{"formula": "Na6S5O", "sg": "P31m", "xc": "DFT-PBEsol", "cell volume per atom [Å3/atom]": 20.8}
{"formula": "GaAl2BAs4", "sg": "Pm", "case": "neutral arsenic vacancy defect (VAs) (site 4 of 4), 32-atom simulation cell, with respect to the elemental phases", "xc": "DFT-r2SCAN", "formation energy E_f [eV]": 3.46}
{"formula": "Mn2P2As3BrCl2", "sg": "Cm", "xc": "rev-vdW-DF2", "density [g cm⁻³]": 4.203, "mean nearest-neighbour (NN) spacing [angstrom]": 2.436, "lattice parameter along the a axis [angstrom]": 6.672, "unit-cell parameter b [angstrom]": 11.66, "lattice constant c [angstrom]": 5.558, "∠(a, c) of the conventional cell [degrees]": 90.11}
{"formula": "Na3LiTa2Nb2O12", "sg": "Cm", "xc": "DFT-PBE", "remark": "doubtful", "electron effective mass [m_0]": 2.60}